[a model fitted to full electron-phonon transport (PBEsol, on bands fitted to HSE06's, with spin-orbit coupling)] palladium diphosphide in C2/c, carriers: electrons: maximum n-type power factor (direction-averaged, from a model fitted to full matrix elements) = 57 μW/(cm K²)